First-principles data

compound	symmetry	case	method	remark	result	experiment
ScRh4In3	C2/m	-	HSEsol	-	theoretical band gap 0.0 eV	-
tetragonal ordered Ga0.8Al0.2As	I-4m2, no. 119	neutral gallium on the aluminum site (Ga_Al), 50-atom cell	DD-RSH-CAM	-	theoretical widest gap near the Fermi level 1.628 eV; theoretical gap between filled and empty levels 1.628 eV	Ga0.8Al0.2As (alloy, F-43m): band gap = 1.7 eV (film, host layers of quantum well solar cell)
Zr2Sn	I4/mcm	-	optB88-vdW	doubtful: it includes the strain energy of another functional's geometry	energy of formation -0.4 eV/atom	-
monoclinic ordered In0.875Al0.125P0.875As0.125	Pm, no. 6	neutral arsenic on the phosphorus site (As_P) (site 2 of 7), 32-atom cell, from the pure elements	MACE-MPA-0 (machine-learned potential)	-	defect formation energy 0.0 eV	-